Crystal, Symmetry, System, measured, Functional, Result
BeCdGe2P4, I-4, -, -, DFT-HSE06, calculated min. direct gap 2.01 eV; calculated fundamental gap including spin–orbit effects 1.68 eV
hexagonal V64Al31SnC32, "P-6m2, #187", -, -, DFT-r2SCAN, calculated Eg 0.0 eV
trigonal Mg2Rh3In, "P-3m1, #164", -, -, DFT-r2SCAN, bulk elastic modulus 145 GPa
cubic Ho3CBi, "Pm-3m, #221", -, -, r²SCAN+rVV10, enthalpy of formation -0.7 eV/atom
orthorhombic Ba2Sc2O5, "Pbam, #55", -, -, DFT-r2SCAN, average volume per atom 16 Å³ per atom
La5IrSe4, I4/m, (001) surface, -, DFT-r2SCAN, surface energy γ 0.6 J/m2
(310)-oriented tetragonal ScZr2Si2 surface, "P4/mbm, #127", -, -, DFT-r2SCAN, surface energy γ 1.9 J/m2
(100)-oriented tetragonal CaMg3Zn12Te16 surface, "I-4m2, #119", -, -, DFT-r2SCAN, surface energy γ 0.3 J/m2
ZnIn2Te4, I-4, -, "band gap = 1.4 eV (indirect, photoconductivity)", r²SCAN+rVV10, calculated Eg 1.4 eV
rhombohedral Sr3GeN3, "R-3, #148", -, -, DFT-r2SCAN, shear modulus G 42 GPa; E 105 GPa
hexagonal Al7C3N3, "P63mc, #186", -, -, DFT-PBEsol, enthalpy of formation -0.6 eV/atom
(20-25)-oriented rhombohedral Tb2FeCo3 surface, "R-3m, #166", -, -, DFT-r2SCAN, surface energy γ 1.6 J/m2
(10-2)-oriented monoclinic SrGaSbO5 surface, "C2/c, #15", -, -, DFT-r2SCAN, surface energy γ 1.3 J/m2
trigonal GaSnO3, "P-31m, #162", -, -, DFT-r2SCAN, average volume per atom 15 Å³ per atom
(131)-oriented orthorhombic Mn2CoAl2B2 surface, "Cmmm, #65", -, -, DFT-r2SCAN, work function 4.5 eV
Ag2CdSiO4, I-4, -, -, r²SCAN+rVV10, D_calc 6.67 g cm⁻³; energy relative to the most stable decomposition products 71 meV atom⁻¹; E_coh 4.48 eV/atom